Calculated properties

AlGa5Te3Se3, freestanding sheet; PET-OMAD-S (machine-learned potential); highest zone-centre vibration of the computed cell: 375.8 cm⁻¹
YNaOS in P3m1, (11-20) surface, 8.5 Å film; PBE; ionization potential: 4.8 eV